Q: What does HSE give for the O 1s XPS peak of zavaritskite (bismuth oxyfluoride) (P4/nmm)?
A: The binding energy relative to the valence band maximum is 526.71 eV.

Q: What does r²SCAN+U give for CoAg₆F₁₂ (P-1)?
A: The vibrational free energy at 50 K is 34 meV/atom, the vibrational free energy at 100 K is 30 meV/atom, the vibrational free energy at 200 K is 10 meV/atom, the vibrational free energy at 298 K is -20 meV/atom, the vibrational free energy at 600 K is -155 meV/atom and the vibrational free energy at 1000 K is -392 meV/atom.

Q: What does r²SCAN+U and HSE06 give for CoSO₄F (P-1)?
A: The wavenumber of the highest-lying longitudinal polar phonon is 1253 cm⁻¹.

Task: estimate the r²SCAN+rVV10 result for magnesium metagermanate (P2₁/m).
Answer: high-frequency edge of the phonon DOS 931 cm⁻¹, highest LO phonon frequency at Γ 931 cm⁻¹, ⟨ωph⟩ 421 cm⁻¹, Debye characteristic temperature from the first moment of the phonon spectrum 808 K, maximum phonon gap 57 cm⁻¹ and zero-point vibrational energy 78.3 meV/atom